Na3Fe6O10 (space group C2/c) was studied in r2SCAN+U, where its ΔEf equals -1.69 eV atom⁻¹.